DFT results

Compound; Symmetry; System; Method; Calculated smallest valence-to-conduction band gap at the same k-point [eV]
ordered InP0.25As0.75 (1 0 0) surface; Pmn2_1; film thickness 6.4 Å; HISS; 1.246